First-principles data

- Al4PdIrSr2 (Amm2, no. 38): r²SCAN electrons per atom (filled shells, Ir 5d) 8.4, band centre from the Fermi level (filled shells, Ir 5d) -2.81 eV, electrons per atom (filled shells, Pd 4d) 9.4, band centre from the Fermi level (filled shells, Pd 4d) -3.85 eV, electrons per atom (filled shells, Al 3p) 2.4, band centre from the Fermi level (filled shells, Al 3p) -2.75 eV
- Ru3MgB4 (Cmcm, no. 63): r²SCAN states at the Fermi level per eV per atom of its element (Ru 4d) 0.70, states at the Fermi level per eV per atom of its element (B 2p) 0.15
- In5Mn2Hf4 (P2/m, no. 10): r²SCAN mean Bader charge (Hf) 1.16 e, mean Bader charge (Mn) -0.95 e, mean Bader charge (In) -0.55 e
- Mn2EuO5 (Pbam, no. 55), europium-151 Mössbauer spectra: r²SCAN isomer shift against EuF3 (Eu) -0.1 mm/s
- RhFeTi2 (P4/mmm, no. 123): r²SCAN resistivity times mean free path along worst axis 10.2 ×10⁻¹⁶ Ω m², spin polarisation of current 50 %
- GaCrO3 (C2/c): r2SCAN+U mean Bader basin volume (Ga) 8.5 Å³, mean Bader basin volume (Cr) 7.7 Å³, mean Bader basin volume (O) 12.2 Å³
- LiEu4C3N6I3 (P6_3/mmc, no. 194): r²SCAN quadrupole coupling size (I) 19.2 MHz, highest NQR line (I) 5.70 MHz
- InZnSc3 (Cmcm, no. 63): r²SCAN quadrupole coupling size (In) 20.6 MHz, highest NQR line (In) 3.42 MHz
- ULaNaS4 (Imma, no. 74): r2SCAN+rVV10 other spins edge below the valence band top 1.98 eV, other spins edge above the conduction band bottom 0.87 eV
- CoLa3Si2 (Pnma, no. 62): r²SCAN largest spin moment within a sphere 1.10 μB, best other order less best altermagnet -1.9 meV per magnetic atom
- Co3Tb2Ge5 (Ibam, no. 72): r²SCAN electrons per atom (filled shells, Tb 5d) 2.3, band centre from the Fermi level (filled shells, Tb 5d) -3.01 eV, electrons per atom (filled shells, Co 3d) 8.0, band centre from the Fermi level (filled shells, Co 3d) -1.72 eV, electrons per atom (filled shells, Ge 4s) 1.4, band centre from the Fermi level (filled shells, Ge 4s) -9.03 eV
- SrHgF4 (P4/mmm): r2SCAN shifted to the HSE06 gap onset of direct absorption at 1 per μm 5.34 eV, theoretical onset above band gap 1.05 eV, onset of direct absorption at 10 per μm 5.65 eV, direct absorption at 589 nm 0.00 per μm, efficiency of an ideal solar cell 0.5 μm thick by direct absorption 0.0 %
- PtPd5Ti6 (Immm, no. 71): r²SCAN electrons per atom (filled shells, Ti 3d) 2.8, band centre from the Fermi level (filled shells, Ti 3d) -1.87 eV, electrons per atom (filled shells, Pd 4d) 9.2, band centre from the Fermi level (filled shells, Pd 4d) -3.85 eV, electrons per atom (filled shells, Pt 5d) 8.9, band centre from the Fermi level (filled shells, Pt 5d) -4.17 eV
- Sn2GaZn2Ag7 (Cmmm, no. 65): r²SCAN electrons per atom (filled shells, Ga 4p) 2.5, band centre from the Fermi level (filled shells, Ga 4p) -3.24 eV, electrons per atom (filled shells, Sn 5s) 1.7, band centre from the Fermi level (filled shells, Sn 5s) -7.43 eV, electrons per atom (filled shells, Sn 5p) 3.3, band centre from the Fermi level (filled shells, Sn 5p) -3.23 eV
- YOAt (P4/nmm, no. 129): r2SCAN+rVV10 electron density of states mass 4.7 m_e, effective density of conduction states at 300 K 2.6e+20 per cm³, distance to the next conduction band 0.00 eV, hole mass 0.55 m_e, hole density of states mass 3.2 m_e, effective density of valence states at 300 K 1.4e+20 per cm³
- RuCoSrAs2 (I-4m2, no. 119): r²SCAN electrons per atom (filled shells, As 4p) 3.8, band centre from the Fermi level (filled shells, As 4p) -4.26 eV